Computed values

We ran r2SCAN+rVV10 with HSE06 band edges on Cl at the O position (ClO) in C₁₂H₆Li₂O₄ [P2₁/c] (4e (0.08, 0.04, 0.69)) (remark: further charges may be stable) and found that its number of unpaired electrons in the +1 charge state is 0.00 and its number of unpaired electrons in the 0 charge state is 1. We ran r2SCAN with HSE06 band edges on a Ga-on-Cu antisite (GaCu) in CuBeGaSe₃ [Cm] (remark: further charges may be stable) and found that its emission linewidth at room temperature for hole capture by the +1 charge state is 0.37 eV. We ran r2SCAN with HSE06 band edges on interstitial Al in Lu3Al5O12 [Ia-3d] (remark: further charges may be stable) and found that its number of unpaired electrons in the +3 charge state is 0.00, its number of unpaired electrons in the +2 charge state is 1 and its number of unpaired electrons in the +1 charge state is 0.00. When the Sr₃Cu₂Fe₂O₅S₂(101) surface [I4/mmm] (terminated by half a plane of Sr, with O beneath, from the bulk band edges) is calculated with hybrid DFT (HSE06), the ionisation energy is 3.72 eV.